4H-silicon carbide, complex of Si-site Sc and a Si antisite on the C site, 4H phase, 0 charge state, C_3v configuration by PBEsol at r²SCAN's lattice → average distance between the defect Si atom and 3 neighboring Si atoms 2.181 angstrom
polar orthorhombic (Pca21) HfO2 with Ni on 6.25% of the cation sites and compensating vacancies on 3.12% of the O sites, zero stress, single Hf30Ni2O62 SQS, single domain, axis 1 ∥ long axis, axis 3 ∥ P (fluorite reference) by r²SCAN+rVV10 (remark: not checked against measurements) → elastic modulus C44 82 GPa, elastic modulus C55 84 GPa, elastic modulus C66 113 GPa
intermediate in the aqueous cleavage of the Ge-Si bond of GeH3-SiH3 (a cluster model of SiGe) by water, 3 further explicit waters, in pure water, direct path with no adduct; at this point: with the bond broken and a new group on the center by B3LYP-D4/C-PCM → Ge–Si(leaving group) distance 4.292 angstrom, Ge–O distance to the incoming group 1.895 angstrom, entering group–reaction centre–leaving group bond angle 80 degrees
clean (110) surface of molybdenum, reaction Mo(NMe2)4 → C8H23MoN4* + H* (by C-H scission; Mo(NMe2)4 = tetrakis(dimethylamido)molybdenum) at a full inhibitor layer of acetic acid (bound by AcOH → C2H3O* + O* + ½ H2; 3.9 per nm²), supercell area of 1.54 nm² by r²SCAN+rVV10 (remark: not checked against measurements; an unconfirmed saddle; the adsorbed precursor is ionized, so this holds only at about one per cell) → ΔE‡ (from the adsorbed state) 1.27 eV
gas-phase dissociation TaF4(NHMe)⁻ → TaF4 + NHMe⁻ by ωB97M-V//ωB97X-D3(BJ) (remark: not checked against measurements) → dissociation energy at 0 K 4.41 eV
NiSi (nickel monosilicide) (Pnma), (201) surface, outer planes as cut: Si/Ni/Ni/Si at depths of 0.0/0.1/0.9/1.0 Å, axes: 5.2 × 3.4 × 5.6 Å by rev-vdW-DF2 (remark: not checked against measurements) → surface energy 2.28 J/m^2
GaN (gallium nitride), W at an interstitial site, energetically preferred configuration in each charge state by DD-r²SCAN (remark: not checked against measurements) → (3+/2+) level relative to the valence band maximum 1.86 eV, pressure derivative of the (+3/+2) level position above the valence-band maximum 12 meV/GPa, d[E_C − ε(+3/+2)]/dP 26 meV/GPa
amorphous indium gallium zinc oxide with an atomic ratio of In:Ga:Zn = 1:1:2, Zn atom (bonded to 4 O; to 5 O without the defect; 2.24 Å from the defect) at an O vacancy (charge 0; the missing O was bonded to 1 Ga and 3 Zn; nearest metals Ga at 1.4 Å, Zn at 1.7 Å, Zn at 2.0 Å, Zn at 2.2 Å and In at 2.9 Å) by r2SCAN (remark: not checked against measurements; a learned potential made the glass; with the core hole its sign may differ) → initial-state Zn 1s core-level shift (CLS) from the mean Zn binding energy in the defect-free film 0.47 eV, Zn 1s binding energy shift without final-state effects, relative to the same atom in the absence of the defect 0.49 eV
indium zinc oxide (amorphous, 1 In per 3 Zn), Zn atom (bonded to 4 O at 1.92 to 2.18 Å), undefected host, quenched structure no. 3 by HSE06 on r²SCAN geometries (remark: such values missed their lab check; a learned potential made the glass) → ⁶⁷Zn quadrupole coupling constant (C_Q) 29.8 MHz
WC (tungsten carbide) (P-6m2), WC-type phase, stretched in the [10-10] direction under uniaxial stress conditions by PBEsol → true stress in tension at 1% strain 6.26 GPa, true stress in tension at 2.5% strain 15.3 GPa, true stress in tension at 5% strain 29.1 GPa, true stress in tension at 7.5% strain 41.4 GPa, true stress in tension at 10% strain 52.2 GPa, true stress in tension at 12.5% strain 61.1 GPa
P42/nmc tetragonal ZrO2, Sr on 6.25% of cation sites, compensating O vacancies on 3.12% of O sites, lattice-matched to the polar phase's (111) plane under +2% biaxial strain, own minimum-energy orientation, cation disorder from a single Zr30Sr2O62 SQS by r²SCAN+rVV10 (remark: this method missed its lab check; the tetragonal cell is distorted, and is tetragonal only on average; linear only in small fields) → average clamped static dielectric constant 55.5, static permittivity normal to the film at fixed strain, with its fourfold axis at about 55° to the film's normal 26.7, smallest principal component of the clamped static dielectric tensor 22.5, intermediate principal value of the clamped static dielectric tensor 43.4, maximum principal static dielectric constant, strain-clamped 100.4
isolated P⁰–Co⁰ atom pair, collision: head-on, energy: CM frame, electronic state: lowest found by scalar-relativistic ωB97M-V (remark: not checked against measurements) → minimum internuclear distance at a collision energy of 1000 eV 0.4627 angstrom, minimum internuclear distance at a collision energy of 3000 eV 0.3081 angstrom
amorphous indium gallium zinc oxide with an atomic ratio of In:Ga:Zn = 10:1:1, O atom (bonded to 4 In; 3.37 Å from the defect) at an O vacancy holding one H (charge -1; as H on metal; the missing O was bonded to 4 In; nearest metals In at 2.2 Å, In at 2.4 Å, In at 2.5 Å, In at 2.6 Å and In at 2.6 Å) by HSE06 on r²SCAN geometries (remark: such values missed their lab check; a learned potential made the glass; it may ionize in a larger cell; metals trap two of the electrons, and in HSE06 such forms are almost never as stable as charge +1) → C_Q(¹⁷O) -2.23 MHz
reaction Ru(cymene)(tmm)* → Ru(CH2C(CH)CH2)(cymene)* + H* on Ru(0001) precovered with 5.0 H per nm², 1.59 nm² cell, cymene: p-cymene, tmm: trimethylenemethane by optB88-vdW//rev-vdW-DF2 (remark: the same calculation in rev-vdW-DF2 missed its lab check on clean surfaces' barriers; the search may have missed a lower arrangement of the layer) → intrinsic activation energy of the surface step, from the adsorbed reactant 0.61 eV
extra Cu atom in organosilicate glass (SiCOH) with CH2 as a quarter of its bridges, E_F at midgap by r2SCAN (remark: not checked against measurements; the glass is a bond-switching model) → energetically favoured charge state 1 e
intermetallic Lu3Ru (Pnma), at the r2SCAN equilibrium geometry, lattice constants ordered c < a < b by r²SCAN+SOC → ρ₀λ product along a (constant mean free path approximation) 56.7 ×10⁻¹⁶ Ω m², ρλ along the b axis at constant λ 31.7 ×10⁻¹⁶ Ω m², ρλ along the c axis at constant λ 43.9 ×10⁻¹⁶ Ω m², constant-mean-free-path ρλ (harmonic mean over the three principal axes) 41.7 ×10⁻¹⁶ Ω m²